Relaxed structures from a DFT study of these cases:
- a 2-atom Mo cluster on bare monoclinic WO3(001)
- a single Mo adatom on bare monoclinic WO3(001)
- a 3-atom Mo cluster on bare monoclinic WO3(001)
- a 4-atom Mo cluster on bare monoclinic WO3(001)
- a 5-atom Mo cluster on bare monoclinic WO3(001)
- a 6-atom Mo cluster on bare monoclinic WO3(001)

They can include metastable forms and reference structures, such as a clean host or a free molecule. Learned potentials proposed many of the starting structures, and made any amorphous part.

A slab (Mo4O96W32, net moment 1.5 μB), relaxed in r2SCAN+rVV10 with the first 64 atoms held:
132
Lattice="10.4162 0 0 -0.0416 10.4161 0 0 0 34.3" pbc="T T F"
O 4.424 1.112 2
O 9.318 1.441 2.007
O 9.612 6.32 2
O 4.089 6.649 2.007
W 4.149 1.048 3.661
W 9.276 1.123 3.662
O 8.126 4.812 3.746
O 2.88 4.854 3.699
W 4.048 6.331 3.662
W 9.336 6.256 3.661
O 2.897 10.02 3.746
O 8.067 10.062 3.699
O 2.665 2.281 3.782
O 5.56 5.126 3.781
O 7.852 7.489 3.782
O 0.332 10.335 3.781
O 7.857 2.3 4.171
O 0.109 2.528 4.24
O 5.28 2.56 4.194
O 0.368 5.108 4.168
O 2.628 7.508 4.171
O 5.297 7.736 4.24
O 0.051 7.768 4.194
O 5.555 10.316 4.168
W 1.564 3.659 4.407
W 6.673 3.763 4.408
W 6.751 8.867 4.407
W 1.444 8.971 4.408
O 9.296 0.739 5.964
O 3.805 1.02 5.976
O 4.067 5.947 5.964
O 8.992 6.228 5.976
O 1.916 3.687 6.095
O 6.723 4.072 6.104
O 7.103 8.895 6.095
O 1.494 9.28 6.104
W 4.214 0.994 7.665
W 9.344 1.102 7.664
O 0.459 2.131 7.727
O 5.624 2.179 7.666
O 8.207 2.538 7.728
O 0.05 4.708 7.725
W 9.402 6.202 7.665
W 4.115 6.31 7.664
O 5.646 7.339 7.727
O 0.395 7.387 7.666
O 2.978 7.746 7.728
O 5.237 9.916 7.725
O 3.039 2.491 8.233
O 5.211 4.751 8.222
O 2.626 5.152 8.223
O 8.226 7.699 8.233
O -0.018 9.959 8.222
O 7.813 10.36 8.223
W 1.601 3.622 8.293
W 6.707 3.694 8.293
O 7.883 5.107 8.284
W 6.788 8.83 8.293
W 1.478 8.902 8.293
O 2.654 10.315 8.284
O 4.554 1.029 9.857
O 9.432 1.367 9.868
O 9.741 6.237 9.857
O 4.203 6.575 9.868
O 6.728 3.29 10.016
O 1.24 3.632 10.021
O 1.542 8.47 10.009
O 6.391 8.797 10.02
W 4.246 6.179 11.546
W 9.496 0.915 11.58
W 4.185 1.047 11.555
O 2.684 2.105 11.637
O 3.112 4.7 11.614
O 8.345 4.684 11.649
W 9.376 6.244 11.55
O 7.881 7.313 11.64
O 8.24 9.883 11.568
O 0.55 10.264 11.615
O 5.743 5.111 11.67
O 3.116 9.866 11.699
O 7.912 2.086 12.022
W 6.858 3.536 12.024
W 1.543 3.656 12.045
O 0.125 2.508 12.066
O 5.266 2.507 12.069
O 0.506 5.164 12.067
O 2.708 7.248 12.121
O 0.068 7.728 12.131
O 5.277 7.676 12.144
W 1.643 8.749 12.134
W 6.74 8.845 12.086
O 5.673 10.33 12.138
O 9.459 0.735 13.516
O 3.856 1.029 13.746
O 9.058 6.045 13.747
O 1.86 3.717 13.863
O 6.829 3.839 13.895
O 4.306 5.795 13.883
O 7.056 8.674 13.882
O 1.74 9.022 13.95
O 1.169 1.551 15.086
O 8.772 2.749 15.208
W 9.695 1.021 15.319
W 4.332 0.919 15.392
W 9.386 6.182 15.426
O 0.582 7.139 15.433
O 5.864 1.93 15.543
O 5.247 9.78 15.505
W 4.315 5.943 15.586
O 7.936 10.389 15.582
W 7.007 3.55 15.727
W 1.625 3.517 15.761
O -0.035 9.653 15.802
O 3.213 7.521 15.913
W 1.713 8.569 15.922
W 6.845 8.693 15.873
O 0.037 4.682 16.03
O 5.766 7.179 15.962
O 8.442 7.668 16.05
O 7.978 5.123 16.144
O 3.35 2.36 16.24
O 5.443 4.53 16.162
O 2.814 4.997 16.171
O 2.767 10.264 16.254
Mo 1.628 1.444 17.06
Mo 9.867 2.86 17.117
Mo 8.109 0.663 17.407
O 7.751 2.611 17.417
O 6.871 9.338 17.562
O 1.185 8.584 17.655
Mo 10.284 10.255 17.716
O 1.23 3.289 17.826

A slab (Mo4O96W32, net moment 0.3 μB), relaxed in PBEsol with the first 64 atoms held:
132
Lattice="10.4162 0 0 -0.0416 10.4161 0 0 0 34.3" pbc="T T F"
O 4.424 1.112 2
O 9.318 1.441 2.007
O 9.612 6.32 2
O 4.089 6.649 2.007
W 4.149 1.048 3.661
W 9.276 1.123 3.662
O 8.126 4.812 3.746
O 2.88 4.854 3.699
W 4.048 6.331 3.662
W 9.336 6.256 3.661
O 2.897 10.02 3.746
O 8.067 10.062 3.699
O 2.665 2.281 3.782
O 5.56 5.126 3.781
O 7.852 7.489 3.782
O 0.332 10.335 3.781
O 7.857 2.3 4.171
O 0.109 2.528 4.24
O 5.28 2.56 4.194
O 0.368 5.108 4.168
O 2.628 7.508 4.171
O 5.297 7.736 4.24
O 0.051 7.768 4.194
O 5.555 10.316 4.168
W 1.564 3.659 4.407
W 6.673 3.763 4.408
W 6.751 8.867 4.407
W 1.444 8.971 4.408
O 9.296 0.739 5.964
O 3.805 1.02 5.976
O 4.067 5.947 5.964
O 8.992 6.228 5.976
O 1.916 3.687 6.095
O 6.723 4.072 6.104
O 7.103 8.895 6.095
O 1.494 9.28 6.104
W 4.214 0.994 7.665
W 9.344 1.102 7.664
O 0.459 2.131 7.727
O 5.624 2.179 7.666
O 8.207 2.538 7.728
O 0.05 4.708 7.725
W 9.402 6.202 7.665
W 4.115 6.31 7.664
O 5.646 7.339 7.727
O 0.395 7.387 7.666
O 2.978 7.746 7.728
O 5.237 9.916 7.725
O 3.039 2.491 8.233
O 5.211 4.751 8.222
O 2.626 5.152 8.223
O 8.226 7.699 8.233
O -0.018 9.959 8.222
O 7.813 10.36 8.223
W 1.601 3.622 8.293
W 6.707 3.694 8.293
O 7.883 5.107 8.284
W 6.788 8.83 8.293
W 1.478 8.902 8.293
O 2.654 10.315 8.284
O 4.554 1.029 9.857
O 9.432 1.367 9.868
O 9.741 6.237 9.857
O 4.203 6.575 9.868
O 6.725 3.323 10.036
O 1.284 3.629 10.036
O 1.538 8.507 10.027
O 6.431 8.797 10.038
W 4.216 1.017 11.569
W 9.475 0.982 11.604
W 4.228 6.231 11.566
W 9.415 6.23 11.569
O 8.253 9.904 11.628
O 2.712 2.115 11.7
O 3.121 4.722 11.666
O 8.324 4.695 11.68
O 5.731 5.127 11.724
O 7.899 7.321 11.706
O 3.114 9.887 11.717
O 0.539 10.282 11.677
O 7.911 2.108 12.013
O 0.13 2.527 12.045
W 6.829 3.572 12.016
O 5.284 2.516 12.073
W 1.588 3.646 12.052
O 0.511 5.164 12.052
O 2.709 7.276 12.106
O 0.07 7.727 12.118
O 5.284 7.693 12.139
W 1.613 8.789 12.135
W 6.781 8.837 12.091
O 5.682 10.336 12.117
O 9.476 0.804 13.536
O 3.911 1.03 13.776
O 9.118 6.048 13.772
O 1.815 3.721 13.89
O 6.817 3.822 13.934
O 4.305 5.865 13.92
O 7.008 8.709 13.921
O 1.739 8.998 13.979
O 1.196 1.549 15.12
W 9.717 1.054 15.342
O 8.75 2.758 15.259
W 4.316 0.948 15.446
W 9.395 6.195 15.466
O 0.574 7.156 15.494
O 7.981 0.015 15.602
O 5.848 1.974 15.641
W 4.306 5.976 15.631
O 5.259 9.83 15.588
W 1.61 3.532 15.783
W 7.002 3.569 15.75
O 10.353 9.657 15.806
W 1.708 8.598 15.939
W 6.85 8.723 15.895
O 5.758 7.218 16.001
O 3.205 7.545 15.986
O 0.006 4.681 16.107
O 7.948 5.132 16.148
O 8.433 7.677 16.075
O 5.428 4.564 16.193
O 2.79 5.019 16.165
O 3.323 2.41 16.251
O 2.773 10.294 16.295
Mo 1.624 1.452 17.082
Mo 9.844 2.864 17.144
Mo 8.085 0.666 17.425
O 7.737 2.614 17.438
O 6.894 9.382 17.606
O 1.155 8.642 17.691
Mo 10.283 10.254 17.698
O 1.202 3.271 17.864

A slab (Mo4O96W32, net moment 0.3 μB), relaxed in rev-vdW-DF2 with the first 64 atoms held:
132
Lattice="10.4162 0 0 -0.0416 10.4161 0 0 0 34.3" pbc="T T F"
O 4.424 1.112 2
O 9.318 1.441 2.007
O 9.612 6.32 2
O 4.089 6.649 2.007
W 4.149 1.048 3.661
W 9.276 1.123 3.662
O 8.126 4.812 3.746
O 2.88 4.854 3.699
W 4.048 6.331 3.662
W 9.336 6.256 3.661
O 2.897 10.02 3.746
O 8.067 10.062 3.699
O 2.665 2.281 3.782
O 5.56 5.126 3.781
O 7.852 7.489 3.782
O 0.332 10.335 3.781
O 7.857 2.3 4.171
O 0.109 2.528 4.24
O 5.28 2.56 4.194
O 0.368 5.108 4.168
O 2.628 7.508 4.171
O 5.297 7.736 4.24
O 0.051 7.768 4.194
O 5.555 10.316 4.168
W 1.564 3.659 4.407
W 6.673 3.763 4.408
W 6.751 8.867 4.407
W 1.444 8.971 4.408
O 9.296 0.739 5.964
O 3.805 1.02 5.976
O 4.067 5.947 5.964
O 8.992 6.228 5.976
O 1.916 3.687 6.095
O 6.723 4.072 6.104
O 7.103 8.895 6.095
O 1.494 9.28 6.104
W 4.214 0.994 7.665
W 9.344 1.102 7.664
O 0.459 2.131 7.727
O 5.624 2.179 7.666
O 8.207 2.538 7.728
O 0.05 4.708 7.725
W 9.402 6.202 7.665
W 4.115 6.31 7.664
O 5.646 7.339 7.727
O 0.395 7.387 7.666
O 2.978 7.746 7.728
O 5.237 9.916 7.725
O 3.039 2.491 8.233
O 5.211 4.751 8.222
O 2.626 5.152 8.223
O 8.226 7.699 8.233
O -0.018 9.959 8.222
O 7.813 10.36 8.223
W 1.601 3.622 8.293
W 6.707 3.694 8.293
O 7.883 5.107 8.284
W 6.788 8.83 8.293
W 1.478 8.902 8.293
O 2.654 10.315 8.284
O 4.554 1.029 9.857
O 9.432 1.367 9.868
O 9.741 6.237 9.857
O 4.203 6.575 9.868
O 6.729 3.289 10.037
O 1.254 3.627 10.039
O 1.537 8.475 10.026
O 6.4 8.798 10.039
W 9.484 0.942 11.602
W 4.204 1.018 11.572
O 3.145 4.676 11.645
W 4.233 6.201 11.566
W 9.403 6.233 11.572
O 8.277 9.856 11.605
O 0.577 10.297 11.65
O 2.675 2.072 11.684
O 8.363 4.647 11.677
O 5.769 5.141 11.701
O 7.861 7.277 11.674
O 3.151 9.84 11.711
O 7.883 2.057 12.047
W 6.842 3.55 12.024
O 0.097 2.538 12.08
O 5.253 2.537 12.096
W 1.566 3.642 12.071
O 0.538 5.191 12.08
O 2.684 7.227 12.14
O 0.039 7.75 12.145
W 6.763 8.827 12.114
O 5.249 7.702 12.173
W 1.628 8.769 12.153
O 5.708 10.355 12.155
O 9.491 0.747 13.552
O 3.868 1.018 13.787
O 9.072 6.031 13.784
O 1.841 3.707 13.908
O 6.821 3.84 13.943
O 4.32 5.786 13.925
O 7.058 8.667 13.926
O 1.752 9.026 13.984
O 1.21 1.524 15.157
O 8.767 2.742 15.266
W 4.328 0.919 15.449
W 9.723 1.024 15.365
O 0.602 7.131 15.447
W 9.405 6.184 15.475
O 5.88 1.933 15.616
W 4.323 5.939 15.641
O 5.261 9.78 15.556
O 7.937 10.406 15.63
W 1.628 3.515 15.818
W 7.014 3.553 15.764
O 10.366 9.631 15.848
W 6.864 8.699 15.935
O 5.795 7.165 16.007
O 3.243 7.535 15.962
W 1.725 8.571 15.965
O 0.017 4.671 16.126
O 8.469 7.671 16.134
O 5.426 4.515 16.237
O 2.794 5.016 16.219
O 7.951 5.121 16.183
O 3.358 2.387 16.282
O 2.794 10.267 16.336
Mo 1.645 1.431 17.141
Mo 9.861 2.851 17.189
Mo 8.091 0.653 17.47
O 7.736 2.607 17.472
O 6.862 9.342 17.648
O 1.176 8.573 17.715
Mo 10.286 10.23 17.761
O 1.226 3.266 17.916

A slab (Mo4O96W32, net moment 1.1 μB), relaxed in PBEsol with the first 64 atoms held:
132
Lattice="10.4162 0 0 -0.0416 10.4161 0 0 0 34.3" pbc="T T F"
O 4.424 1.112 2
O 9.318 1.441 2.007
O 9.612 6.32 2
O 4.089 6.649 2.007
W 4.149 1.048 3.661
W 9.276 1.123 3.662
O 8.126 4.812 3.746
O 2.88 4.854 3.699
W 4.048 6.331 3.662
W 9.336 6.256 3.661
O 2.897 10.02 3.746
O 8.067 10.062 3.699
O 2.665 2.281 3.782
O 5.56 5.126 3.781
O 7.852 7.489 3.782
O 0.332 10.335 3.781
O 7.857 2.3 4.171
O 0.109 2.528 4.24
O 5.28 2.56 4.194
O 0.368 5.108 4.168
O 2.628 7.508 4.171
O 5.297 7.736 4.24
O 0.051 7.768 4.194
O 5.555 10.316 4.168
W 1.564 3.659 4.407
W 6.673 3.763 4.408
W 6.751 8.867 4.407
W 1.444 8.971 4.408
O 9.296 0.739 5.964
O 3.805 1.02 5.976
O 4.067 5.947 5.964
O 8.992 6.228 5.976
O 1.916 3.687 6.095
O 6.723 4.072 6.104
O 7.103 8.895 6.095
O 1.494 9.28 6.104
W 4.214 0.994 7.665
W 9.344 1.102 7.664
O 0.459 2.131 7.727
O 5.624 2.179 7.666
O 8.207 2.538 7.728
O 0.05 4.708 7.725
W 9.402 6.202 7.665
W 4.115 6.31 7.664
O 5.646 7.339 7.727
O 0.395 7.387 7.666
O 2.978 7.746 7.728
O 5.237 9.916 7.725
O 3.039 2.491 8.233
O 5.211 4.751 8.222
O 2.626 5.152 8.223
O 8.226 7.699 8.233
O -0.018 9.959 8.222
O 7.813 10.36 8.223
W 1.601 3.622 8.293
W 6.707 3.694 8.293
O 7.883 5.107 8.284
W 6.788 8.83 8.293
W 1.478 8.902 8.293
O 2.654 10.315 8.284
O 4.554 1.029 9.857
O 9.432 1.367 9.868
O 9.741 6.237 9.857
O 4.203 6.575 9.868
O 6.738 3.31 10.027
O 1.26 3.594 10.036
O 1.489 8.519 10.023
O 6.447 8.786 10.039
W 4.231 0.983 11.567
W 9.425 1.006 11.564
O 3.063 4.723 11.642
W 4.197 6.211 11.564
W 9.437 6.199 11.566
O 3.067 9.896 11.632
O 8.251 9.932 11.603
O 2.731 2.132 11.692
O 8.317 4.7 11.681
O 5.702 5.087 11.691
O 7.927 7.318 11.718
O 0.473 10.3 11.742
O 2.712 7.315 12.048
O 7.943 2.109 12.077
O 0.125 2.458 12.144
O 5.315 2.479 12.132
W 1.601 3.589 12.136
W 6.814 3.6 12.114
O 0.491 5.101 12.098
O 0.076 7.695 12.111
W 1.589 8.8 12.136
W 6.794 8.799 12.106
O 5.668 10.296 12.094
O 5.327 7.657 12.164
O 9.377 0.658 13.724
O 3.798 0.847 13.667
O 4.144 5.874 13.71
O 9.155 6.125 13.836
O 1.832 3.578 13.95
O 6.902 3.92 13.906
O 7.133 8.824 13.908
O 1.671 8.972 13.947
O 5.229 2.6 15.245
W 4.258 1.078 15.329
W 9.42 0.971 15.413
W 4.219 6.188 15.4
W 9.34 6.198 15.544
O 5.353 7.676 15.467
O 7.938 2.133 15.639
O 5.731 10.408 15.551
O 0.088 2.463 15.698
O 0.115 7.635 15.844
W 6.79 3.62 15.917
O 2.783 7.295 15.884
W 6.845 8.817 15.911
O 0.469 10.331 15.899
O 2.685 1.944 16.035
W 1.57 3.661 15.995
O 3.092 4.734 15.974
O 0.415 5.083 15.955
O 5.634 5.158 16.04
W 1.581 8.809 15.994
O 7.966 7.343 16.109
O 3.307 9.856 16.069
O 8.304 10.012 16.145
O 8.26 4.758 16.2
O 6.252 3.021 17.547
O 6.27 8.848 17.659
Mo 4.559 9.876 17.707
O 1.623 3.383 17.798
O 1.638 8.947 17.838
Mo 2.856 1.789 18.089
Mo 5.016 1.728 18.464
Mo 2.801 9.898 19.064

A slab (Mo4O96W32, net moment 1.1 μB), relaxed in rev-vdW-DF2 with the first 64 atoms held:
132
Lattice="10.4162 0 0 -0.0416 10.4161 0 0 0 34.3" pbc="T T F"
O 4.424 1.112 2
O 9.318 1.441 2.007
O 9.612 6.32 2
O 4.089 6.649 2.007
W 4.149 1.048 3.661
W 9.276 1.123 3.662
O 8.126 4.812 3.746
O 2.88 4.854 3.699
W 4.048 6.331 3.662
W 9.336 6.256 3.661
O 2.897 10.02 3.746
O 8.067 10.062 3.699
O 2.665 2.281 3.782
O 5.56 5.126 3.781
O 7.852 7.489 3.782
O 0.332 10.335 3.781
O 7.857 2.3 4.171
O 0.109 2.528 4.24
O 5.28 2.56 4.194
O 0.368 5.108 4.168
O 2.628 7.508 4.171
O 5.297 7.736 4.24
O 0.051 7.768 4.194
O 5.555 10.316 4.168
W 1.564 3.659 4.407
W 6.673 3.763 4.408
W 6.751 8.867 4.407
W 1.444 8.971 4.408
O 9.296 0.739 5.964
O 3.805 1.02 5.976
O 4.067 5.947 5.964
O 8.992 6.228 5.976
O 1.916 3.687 6.095
O 6.723 4.072 6.104
O 7.103 8.895 6.095
O 1.494 9.28 6.104
W 4.214 0.994 7.665
W 9.344 1.102 7.664
O 0.459 2.131 7.727
O 5.624 2.179 7.666
O 8.207 2.538 7.728
O 0.05 4.708 7.725
W 9.402 6.202 7.665
W 4.115 6.31 7.664
O 5.646 7.339 7.727
O 0.395 7.387 7.666
O 2.978 7.746 7.728
O 5.237 9.916 7.725
O 3.039 2.491 8.233
O 5.211 4.751 8.222
O 2.626 5.152 8.223
O 8.226 7.699 8.233
O -0.018 9.959 8.222
O 7.813 10.36 8.223
W 1.601 3.622 8.293
W 6.707 3.694 8.293
O 7.883 5.107 8.284
W 6.788 8.83 8.293
W 1.478 8.902 8.293
O 2.654 10.315 8.284
O 4.554 1.029 9.857
O 9.432 1.367 9.868
O 9.741 6.237 9.857
O 4.203 6.575 9.868
O 6.739 3.279 10.027
O 1.229 3.593 10.037
O 1.491 8.489 10.024
O 6.417 8.787 10.04
W 4.211 0.983 11.568
W 9.44 0.974 11.564
O 3.093 4.673 11.614
W 4.212 6.177 11.562
W 9.418 6.196 11.568
O 3.109 9.841 11.632
O 8.278 9.887 11.58
O 2.689 2.085 11.666
O 8.358 4.646 11.679
O 5.745 5.101 11.672
O 7.887 7.273 11.699
O 0.515 10.313 11.722
O 7.916 2.053 12.114
W 6.827 3.569 12.137
O 0.52 5.125 12.131
O 2.685 7.255 12.083
O 0.042 7.714 12.137
W 6.777 8.799 12.126
O 5.693 10.322 12.133
O 0.094 2.47 12.183
O 5.278 2.5 12.156
W 1.587 3.588 12.157
O 5.295 7.668 12.202
W 1.603 8.769 12.155
O 9.394 0.581 13.739
O 3.748 0.834 13.693
O 4.157 5.79 13.725
O 9.11 6.101 13.848
O 6.906 3.926 13.922
O 7.173 8.806 13.915
O 1.879 3.558 13.959
O 1.681 8.984 13.963
W 4.249 1.052 15.349
O 5.206 2.598 15.277
W 9.427 0.944 15.425
W 4.228 6.159 15.412
O 5.336 7.677 15.444
O 5.743 10.405 15.549
O 7.917 2.091 15.635
W 9.331 6.175 15.556
O 0.078 2.467 15.678
O 0.089 7.643 15.844
O 0.447 5.091 15.938
O 2.767 7.258 15.877
W 6.838 8.799 15.941
W 1.576 3.641 16.038
W 6.791 3.592 15.963
O 3.123 4.693 16.036
W 1.581 8.788 16.036
O 0.495 10.339 15.952
O 2.681 1.915 16.104
O 5.665 5.166 16.085
O 7.937 7.298 16.141
O 3.324 9.831 16.139
O 8.291 4.708 16.241
O 8.319 9.979 16.186
O 6.271 3.007 17.603
O 6.259 8.815 17.689
O 1.57 3.378 17.844
Mo 4.546 9.87 17.815
O 1.622 8.881 17.882
Mo 2.837 1.776 18.187
Mo 5.005 1.734 18.567
Mo 2.767 9.86 19.146

A slab (Mo5O96W32, net moment 0.1 μB), relaxed in r2SCAN+rVV10 with the first 64 atoms held:
133
Lattice="10.4162 0 0 -0.0416 10.4161 0 0 0 34.3" pbc="T T F"
O 4.424 1.112 2
O 9.318 1.441 2.007
O 9.612 6.32 2
O 4.089 6.649 2.007
W 4.149 1.048 3.661
W 9.276 1.123 3.662
O 8.126 4.812 3.746
O 2.88 4.854 3.699
W 4.048 6.331 3.662
W 9.336 6.256 3.661
O 2.897 10.02 3.746
O 8.067 10.062 3.699
O 2.665 2.281 3.782
O 5.56 5.126 3.781
O 7.852 7.489 3.782
O 0.332 10.335 3.781
O 7.857 2.3 4.171
O 0.109 2.528 4.24
O 5.28 2.56 4.194
O 0.368 5.108 4.168
O 2.628 7.508 4.171
O 5.297 7.736 4.24
O 0.051 7.768 4.194
O 5.555 10.316 4.168
W 1.564 3.659 4.407
W 6.673 3.763 4.408
W 6.751 8.867 4.407
W 1.444 8.971 4.408
O 9.296 0.739 5.964
O 3.805 1.02 5.976
O 4.067 5.947 5.964
O 8.992 6.228 5.976
O 1.916 3.687 6.095
O 6.723 4.072 6.104
O 7.103 8.895 6.095
O 1.494 9.28 6.104
W 4.214 0.994 7.665
W 9.344 1.102 7.664
O 0.459 2.131 7.727
O 5.624 2.179 7.666
O 8.207 2.538 7.728
O 0.05 4.708 7.725
W 9.402 6.202 7.665
W 4.115 6.31 7.664
O 5.646 7.339 7.727
O 0.395 7.387 7.666
O 2.978 7.746 7.728
O 5.237 9.916 7.725
O 3.039 2.491 8.233
O 5.211 4.751 8.222
O 2.626 5.152 8.223
O 8.226 7.699 8.233
O -0.018 9.959 8.222
O 7.813 10.36 8.223
W 1.601 3.622 8.293
W 6.707 3.694 8.293
O 7.883 5.107 8.284
W 6.788 8.83 8.293
W 1.478 8.902 8.293
O 2.654 10.315 8.284
O 4.554 1.029 9.857
O 9.432 1.367 9.868
O 9.741 6.237 9.857
O 4.203 6.575 9.868
O 6.74 3.249 9.982
O 1.232 3.59 9.998
O 1.499 8.471 9.989
O 6.427 8.802 10.003
W 4.219 0.981 11.56
W 9.444 1.008 11.562
O 3.032 4.737 11.621
O 8.293 4.681 11.625
O 5.708 5.042 11.6
W 4.223 6.198 11.561
W 9.412 6.184 11.56
O 3.053 9.895 11.605
O 8.234 9.957 11.636
O 2.74 2.139 11.677
O 7.94 7.347 11.67
O 0.457 10.271 11.659
O 7.959 2.114 12.11
O 5.315 2.461 12.128
W 6.809 3.581 12.146
O 0.46 5.077 12.135
O 2.741 7.328 12.12
O 0.096 7.67 12.136
W 1.587 8.79 12.138
O 5.637 10.273 12.134
O 0.149 2.441 12.157
W 1.615 3.598 12.21
O 5.364 7.624 12.17
W 6.811 8.808 12.19
O 4.304 5.739 13.635
O 3.756 0.895 13.738
O 8.961 6.104 13.734
O 9.483 0.659 13.804
O 6.842 3.875 13.916
O 7.167 8.806 13.947
O 1.615 9.152 13.901
O 1.88 3.555 13.973
W 4.134 6.16 15.309
O 2.65 7.249 15.342
W 4.112 0.958 15.416
W 9.357 6.123 15.402
W 9.451 0.887 15.503
O 0.013 7.655 15.54
O 5.26 7.725 15.453
O 5.254 2.474 15.588
O 5.651 10.391 15.594
O 0.424 5.051 15.683
O 7.92 2.013 15.764
W 1.542 8.761 15.905
O 0.081 2.409 15.962
W 6.825 3.474 15.956
O 3.133 4.745 16.029
O 8.325 4.653 16.019
O 5.684 5.152 15.983
W 6.761 8.905 15.977
O 2.72 2.041 16.102
W 1.552 3.541 16.129
O 3.182 9.826 16.127
O 0.464 10.271 16.087
O 8.343 9.951 16.213
O 7.944 7.189 16.276
Mo 4.832 7.892 17.52
O 1.593 8.252 17.64
O 6.568 3.564 17.737
O 1.659 3.902 17.858
O 6.336 9.262 17.946
Mo 5.677 5.449 17.997
Mo 3.237 5.467 18.128
Mo 7.096 7.412 18.062
Mo 2.8 7.446 18.963

A slab (Mo5O96W32, net moment 0.2 μB), relaxed in r2SCAN+rVV10 with the first 64 atoms held:
133
Lattice="10.4162 0 0 -0.0416 10.4161 0 0 0 34.3" pbc="T T F"
O 4.424 1.112 2
O 9.318 1.441 2.007
O 9.612 6.32 2
O 4.089 6.649 2.007
W 4.149 1.048 3.661
W 9.276 1.123 3.662
O 8.126 4.812 3.746
O 2.88 4.854 3.699
W 4.048 6.331 3.662
W 9.336 6.256 3.661
O 2.897 10.02 3.746
O 8.067 10.062 3.699
O 2.665 2.281 3.782
O 5.56 5.126 3.781
O 7.852 7.489 3.782
O 0.332 10.335 3.781
O 7.857 2.3 4.171
O 0.109 2.528 4.24
O 5.28 2.56 4.194
O 0.368 5.108 4.168
O 2.628 7.508 4.171
O 5.297 7.736 4.24
O 0.051 7.768 4.194
O 5.555 10.316 4.168
W 1.564 3.659 4.407
W 6.673 3.763 4.408
W 6.751 8.867 4.407
W 1.444 8.971 4.408
O 9.296 0.739 5.964
O 3.805 1.02 5.976
O 4.067 5.947 5.964
O 8.992 6.228 5.976
O 1.916 3.687 6.095
O 6.723 4.072 6.104
O 7.103 8.895 6.095
O 1.494 9.28 6.104
W 4.214 0.994 7.665
W 9.344 1.102 7.664
O 0.459 2.131 7.727
O 5.624 2.179 7.666
O 8.207 2.538 7.728
O 0.05 4.708 7.725
W 9.402 6.202 7.665
W 4.115 6.31 7.664
O 5.646 7.339 7.727
O 0.395 7.387 7.666
O 2.978 7.746 7.728
O 5.237 9.916 7.725
O 3.039 2.491 8.233
O 5.211 4.751 8.222
O 2.626 5.152 8.223
O 8.226 7.699 8.233
O -0.018 9.959 8.222
O 7.813 10.36 8.223
W 1.601 3.622 8.293
W 6.707 3.694 8.293
O 7.883 5.107 8.284
W 6.788 8.83 8.293
W 1.478 8.902 8.293
O 2.654 10.315 8.284
O 4.554 1.029 9.857
O 9.432 1.367 9.868
O 9.741 6.237 9.857
O 4.203 6.575 9.868
O 6.728 3.295 9.989
O 1.199 3.572 9.997
O 1.507 8.519 10.007
O 6.363 8.786 9.989
O 3.019 4.721 11.542
O 8.188 9.939 11.501
W 4.244 1.021 11.558
W 9.377 0.983 11.557
O 2.718 2.107 11.617
W 4.161 6.19 11.56
W 9.406 6.211 11.569
O 7.912 7.357 11.569
O 8.272 4.693 11.662
O 5.663 5.072 11.743
O 3.063 9.909 11.693
O 0.431 10.276 11.745
O 7.933 2.116 12.096
O 5.303 2.488 12.073
W 1.579 3.567 12.124
O 0.453 5.062 12.127
O 2.718 7.318 12.094
O 0.102 7.687 12.135
W 6.768 8.779 12.114
O 5.644 10.28 12.109
O 0.129 2.415 12.203
W 6.813 3.617 12.205
O 5.322 7.623 12.202
W 1.594 8.825 12.153
O 8.916 6.215 13.642
O 9.23 0.489 13.684
O 3.938 1.054 13.791
O 4.024 5.755 13.786
O 2.038 3.533 13.861
O 7.176 8.796 13.867
O 6.782 3.796 13.974
O 1.74 9.115 13.976
O 0.175 4.645 15.295
W 9.51 6.169 15.29
W 9.348 0.844 15.355
O 0.445 1.976 15.402
O 0.608 7.272 15.393
O 5.651 7.25 15.382
W 4.239 0.99 15.476
W 4.25 6.054 15.463
O 5.349 9.923 15.605
O 8.299 2.355 15.696
W 1.558 3.393 15.849
O 8.087 5.023 15.924
W 6.753 8.757 15.887
W 1.648 8.908 15.924
O 5.67 2.096 15.995
O 8.423 7.633 15.989
O 0.11 9.944 15.985
O 3.071 2.339 16.081
O 2.676 5.008 16.139
O 7.926 10.236 16.09
W 6.886 3.539 16.152
O 5.352 4.75 16.17
O 3.135 7.457 16.166
O 2.901 10.223 16.252
Mo 1.483 6.373 17.234
O 1.102 3.421 17.615
O 6.578 8.44 17.639
O 1.248 8.338 17.765
O 7.276 3.643 17.879
Mo 8.945 5.146 17.917
Mo 8.332 7.288 18.065
Mo 0.777 4.886 18.951
Mo 10.379 7.316 19.042
